Calculated properties

PBE predicts that Cr2FH (P-4m2) (remark: not the ground state) has a formation energy of -0.21 eV/atom. LDA predicts that NaBiS2 (sodium bismuth sulfide) (R-3m) (+1.6% (0001) biaxial strain, out-of-plane dimension fixed) has a mean electron effective mass of 0.22 m_e. PW91 predicts that HfNiPb5 (P4/mmm) has a density of states within about 0.2 eV of the Fermi level of 0.659 states/eV per atom. PW91 gives ordered GaP0.6As0.4 (R3m) (under biaxial strain of +2.4% in the (0001) plane) a calculated smallest direct gap of 0.606 eV. As measured, GaP0.6As0.4 (alloy, F-43m) has a smallest direct gap of 2.16 eV (polycrystal, 1e+17 carriers per cm³, 300 K, electroreflectance).